Calculated properties

- chlorine trifluoride (ClF3) [#62]: PBEsol, harmonic (remark: relaxed again to an a axis 10% longer than its try's) minimum PBEsol ω_opt at Γ (< 0 if imaginary) -53 1/cm, PBEsol wavenumber of the highest mode at q = 0 with no LO-TO correction 726 1/cm, PBEsol-calculated frequency of the lowest-lying cell-doubling phonon (negative for an unstable mode) -47 1/cm, largest imaginary phonon frequency from PBEsol (shown as negative, 0 if none) -53 1/cm, upper edge of the PBEsol phonon spectrum 766 1/cm
- RhNiSr2 [#160]: PBEsol, harmonic minimum PBEsol ω_opt at Γ (< 0 if imaginary) 76 1/cm, PBEsol wavenumber of the highest mode at q = 0 with no LO-TO correction 234 1/cm, PBEsol-calculated frequency of the lowest-lying cell-doubling phonon (negative for an unstable mode) 11 1/cm, largest imaginary phonon frequency from PBEsol (shown as negative, 0 if none) 0 1/cm, upper edge of the PBEsol phonon spectrum 244 1/cm, ⟨ω_ph⟩ from PBEsol 124 1/cm